First-principles data

PBEsol gives Sc3Sn in P63/mmc, no. 194 a density of states within about 0.2 eV of the Fermi energy of 1.796 states/eV per atom. LDA (VWN) predicts that NiCu6Zn in P4/mmm, no. 123 has a density of states within about 0.2 eV of the Fermi energy of 0.350 states/eV per atom. HSE06 predicts that BaAsF in Cmcm, no. 63 (+2% equibiaxial strain in (001), other strain components zero) (remark: doubtful) has a density of states within about 0.2 eV of the Fermi energy of 0.162 states/eV per atom. PBEsol predicts that PdNi2AgSn2 in Cmmm has a density of states within about 0.2 eV of the Fermi energy of 0.503 states/eV per atom, a GH of 45.39 GPa, a modulus of elasticity (Hill average) of 121.4 GPa, a VRH Poisson's ratio of 0.338, a polycrystalline longitudinal elastic wave velocity vl of 4.534 km/s and an aggregate shear-wave velocity VS of 2.246 km/s. r2SCAN gives Mg3Rh2Ir in Cmmm a density of states within about 0.2 eV of the Fermi energy of 0.626 states/eV per atom, an unscreened plasma energy averaged over polarisation directions of 7.175 eV and a ⟨ρλ⟩ (orientational average) of 7.879 10⁻¹⁶ Ω m². AM05+SOC predicts that ScZrRuFe in F-43m has a density of states within about 0.2 eV of the Fermi energy of 0.876 states/eV per atom. r2SCAN-L gives NbVWSi6 in Fmm2, no. 42 a density of states within about 0.2 eV of the Fermi energy of 0.313 states/eV per atom. r2SCAN predicts that LaSc2NSe2 in P-3m1, no. 164 has a density of states within about 0.2 eV of the Fermi energy of 0.404 states/eV per atom. AM05 gives SnSi3 in Cmcm (-2.25% biaxial strain in the (100) plane) a density of states within about 0.2 eV of the Fermi energy of 0.214 states/eV per atom and a mean in-plane stress σ∥ (positive = tensile) of -2.428 GPa. PBEsol predicts that Nb4CN3 in P-3m1, no. 164 has a density of states within about 0.2 eV of the Fermi energy of 0.303 states/eV per atom, a GH of 199.6 GPa, a modulus of elasticity (Hill average) of 499.0 GPa, a second-order elastic constant C11 of 607.3 GPa, a second-order elastic constant C12 of 209.4 GPa and a second-order elastic constant C13 of 172.8 GPa. r2SCAN gives Sc2PtPd in Fm-3m, no. 225 a density of states within about 0.2 eV of the Fermi energy of 0.598 states/eV per atom, a mean Fermi speed of 6.248 10⁵ m/s, an unscreened plasma energy averaged over polarisation directions of 6.070 eV and a ⟨ρλ⟩ (orientational average) of 9.029 10⁻¹⁶ Ω m². mBEEF predicts that HfPd6Zn in P4/mmm, no. 123 (+1.5% (001) biaxial strain) has a density of states within about 0.2 eV of the Fermi energy of 0.770 states/eV per atom, a strain energy of 3.002 meV atom⁻¹ and a mean in-plane stress σ∥ (positive = tensile) of 1.732 GPa. PBEsol gives Mg3PtZn2 in P4/mmm, no. 123 (lattice parameters set to Mg3PtAu2 values) a density of states within about 0.2 eV of the Fermi energy of 0.286 states/eV per atom, an unscreened plasma energy averaged over polarisation directions of 7.307 eV, an ωp (basal plane) of 7.339 eV, a bare c-axis plasma frequency ωp,c of 7.243 eV, a ⟨ρλ⟩ (orientational average) of 10.18 10⁻¹⁶ Ω m² and a (ρλ)_ab of 10.06 10⁻¹⁶ Ω m². vdW-DF-cx gives Ta3NbW2Mo2 in Pmm2 a density of states within about 0.2 eV of the Fermi energy of 0.679 states/eV per atom. vdW-DF2 gives Ru2RhNiAl4 in Pmm2, no. 25 (-3% uniaxial deformation along [100]) (remark: doubtful: the average over energy may be far from the value at the Fermi level itself, and can even change the other way) a density of states within about 0.2 eV of the Fermi energy of 0.255 states/eV per atom. HSE06 gives MgSnSbBi in R3m a density of states within about 0.2 eV of the Fermi energy of 0.122 states/eV per atom.